Calculated properties

According to rVV10, NiSe2 (space group P-3m1) has a density of states within about 0.2 eV of the Fermi level of 0.501 states/eV per atom and a mean Fermi velocity of 4.695 10⁵ m/s. At the DFT (LDA) level, AlSiCN (space group P3m1) (-3% biaxial strain in the (11-20) plane) shows an energy relative to the unstrained cell of 28.47 meV/atom and a mean in-plane stress, positive in tension of -15.02 GPa.